## CsF₆HgRb (space group No. 156), neutral fluorine self-interstitial (Fᵢ), 27-site supercell, all Δμ = 0 relative to the elemental phases
GGA-PBEsol results
remark: doubtful: the cells may differ in a second way, such as a distortion that only some of them made, so their differences needn't come from the stated change
formation energy: 0.17 eV

## Cl₂Cu₃H₆NiO₆ (space group No. 166)
GW (G0W0@r²SCAN) results
remark: doubtful
calculated widest gap near the Fermi level: 3.393 eV
calculated gap between filled and empty levels: 3.393 eV

## PtGaGe (space group F-43m), Cu substituting for Pt, 1 in 8
r²SCAN+SOC results
density of states within about 0.4 eV of the Fermi level: 0.273 states/eV per atom

## MgPb2Sn2S5 (space group R3m), (11-20) surface, 6.0 Å film
HSE06 results
calculated band gap: 1.02 eV

## Ge₄HfNi₂Zr (space group No. 99)
HSE12 results
density of states within about 0.4 eV of the Fermi level: 0.370 states/eV per atom

## AgGeLaTe₃ (space group No. 11)
HSEsol results
calculated widest gap near the Fermi level: 1.280 eV
calculated gap between filled and empty levels: 1.280 eV

## chalcopyrite ZnGeSb2 (space group I-42d), Te substituting for Sb, 1 in 16
r²SCAN results
calculated gap between filled and empty levels: 0.000 eV

## Sr6MgAg, (100) film, about 9 Å thick ({110} on the underlying tetragonal axes), with Cd for the outermost Mg
HSE06 results
calculated band gap: 0.00 eV

## (11-20) Ni₂PtSi₄ surface (space group No. 166), 3.7 Å thick
GGA-PBEsol results
remark: doubtful
density of states within about 0.2 eV of the Fermi level: 0.668 states/eV per atom

## Hf8C2N3 (space group C2/m)
GGA-PBEsol results
elastic Debye temperature: 392.5 K

## Ga2BiSbO8 (space group Cmmm), neutral Ga vacancy, 48-atom cell
HISS results
remark: doubtful
calculated widest gap near the Fermi level: 1.224 eV

## α-GaN, gallium-site platinum (Pt_Ga), on 1 of 18 sublattice sites
GGA-PBEsol results
net spin moment of the cell: 3 μB
largest spin moment on one atom: 1.087 μB

## MoNi2 (space group Cmcm), (001) surface, 6.2 Å film
r²SCAN results
work function: 4.93 eV

## (010) Bi₃SbSe₆ surface (space group No. 11), 6.1 Å thick
HSE12s results
remark: doubtful: the cells may differ in a second way, such as a distortion that only some of them made, so their differences needn't come from the stated change
ionization energy: 5.57 eV

## (110) CuPt₅ surface (space group No. 12), 5.3 Å thick
HSEsol results
density of states within about 0.2 eV of the Fermi level: 0.788 states/eV per atom

## SSb₄Sc₅ (space group No. 139)
PET-MAD-S 1.6 (machine-learned potential) results
shear modulus (Hill average): 35.66 GPa
Young's modulus (Hill average): 91.01 GPa
elastic constant C11: 114.7 GPa
elastic constant C12: 62.82 GPa
elastic constant C13: 26.00 GPa
elastic constant C33: 151.2 GPa